First-principles data

## Si2N2O (space group Cmc21), B on Si's site next to O on N's site, charge +1, spin 1/2, about C1 symmetry
DD-PBE0 on HSE06 geometries results
net spin on all the B atoms: -0.01 electrons
net spin on all the N atoms: 0.95 electrons
net spin on all the O atoms: 0.07 electrons
net spin on all the Si atoms: -0.01 electrons

## h-BN (space group P63/mmc, no. 194), Be-for-B substitution, at the measured lattice, charge 0, spin 1/2, about C2v symmetry
HSE06 results
net spin on all the B atoms: -0.08 electrons
net spin on all the Be atoms: -0.01 electrons
net spin on all the N atoms: 1.09 electrons